Within r2SCAN, Ru-99 Moessbauer spectrometry of double perovskite Ba2TmRuO6 is found to have a Ru IS vs. Ru metal of 0.07 mm/s and an eQV_zz(Ru) of 0.00 mm/s.
Within r2SCAN, ScCoB2 (No. 62) is found to have a Drude plasma energy ħΩ_p of 1.83 eV, a r.m.s. Fermi speed of 2.42 ×10⁵ m/s, a ρ·λ of 38.1 ×10⁻¹⁶ Ω m², a lowest plasma frequency ω_p of 1.47 eV, an ω_p,max of 2.17 eV and a ρλ product along the best axis of 29.9 ×10⁻¹⁶ Ω m².
Ga2Se5 (No. 12) was studied in r²SCAN+rVV10, where its electron effective mass along [010] equals 0.14 mₑ, its electron mass 21° off the c-axis equals 0.31 mₑ and its effective mass of electrons at an angle of 21° to the normal of the (100) plane equals 0.77 mₑ.
Within r2SCAN, SrCa3Al8 (No. 160) is found to have a formation energy of -0.34 eV atom⁻¹.
Within r2SCAN, Mg3Ir3CuGa2 (No. 189) is found to have a total DOS at the Fermi energy calculated with SOC of 0.28 per eV per atom.
Hf3Fe2Ir (No. 123) was studied in r2SCAN, where its ε_2^inter(3 eV) equals 17 and its ε_2^inter(5 eV) equals 11.
La3SbAsO (P21/m) was studied in r²SCAN+rVV10, where its density of states at the Fermi level equals 0.40 per eV per atom.
Ba2Au4Zn3Al (No. 115) was studied in r2SCAN, where its λ at the reflectance dip equals 560 nm and its dip reflectance equals 60 %.
CaCrO2Br (No. 12) was studied in HSE06, where its largest magnitude of the magnetisation integrated over one Cr-centred atomic sphere equals 2.36 Bohr magnetons.
YZr2Al6 (No. 191) was studied in r2SCAN, where its Drude plasma energy ħΩ_p equals 4.47 eV, its r.m.s. Fermi speed equals 6.81 ×10⁵ m/s, its ρ·λ equals 17.2 ×10⁻¹⁶ Ω m², its lowest plasma frequency ω_p equals 2.69 eV, its ω_p,max equals 6.74 eV and its ρλ product along the best axis equals 8.06 ×10⁻¹⁶ Ω m².
Ca3Al2N4 (No. 19) was studied in HSE06, where its calculated smallest direct band-gap energy E_g,dir equals 3.39 eV and its calculated SOC-corrected band gap equals 3.35 eV.
Within r2SCAN, RbSr2F6 (No. 69) is found to have a Drude plasma energy ħΩ_p of 1.46 eV, a r.m.s. Fermi speed of 2.43 ×10⁵ m/s, a ρ·λ of 56.3 ×10⁻¹⁶ Ω m², a lowest plasma frequency ω_p of 0.03 eV, an ω_p,max of 2.51 eV and a ρλ product along the best axis of 19.0 ×10⁻¹⁶ Ω m².